## Al(CH3CH(CH2)CH3)2(hfac) adsorbed on Al/Cu-terminated η2-CuAl(001) (axes b < c < a), hfac: hexafluoroacetylacetonate
rev-vdW-DF2 results
shortest bond from adsorbate O to surface Al: 1.91 Å
shortest bond from adsorbate C to surface Al: 2.20 Å
longest Al-C bond length within the adsorbate: 2.01 Å
longest C-C bond length within the adsorbate: 1.55 Å
longest Al-O bond length within the adsorbate: 1.93 Å
longest O-C bond length within the adsorbate: 1.47 Å

## O3 on the fluorinated α-Al2O3 (1-102) face with 8.2 on-top F and 8.2 bridging F per square nanometre, coverage 0.82 per nm², intact
r2SCAN+rVV10 results
remark: the surface is metastable, as it has a lower form; a bond of the surface opens
shortest bond from adsorbate O to surface Al: 1.95 Å
largest change in O-O bond length on adsorption: 0.082 Å